Calculated properties

Q: What does r²SCAN give for interstitial hydrogen close to the interface between Al2O3 and In0.5Ga0.5As(110) (6.0 Å into the amorphous Al2O3 from interface 2, the lower (110) face of In0.5Ga0.5As against Al2O3, bonded to 1 O at charge +1, bonded to 2 Al at charge -1) (remark: one site in one model; shallow levels aren't counted; includes a wider rearrangement of the stack; its depth differs with its charge)?
A: The stable charge state q for EF anywhere in the In0.5Ga0.5As band gap is -1 e.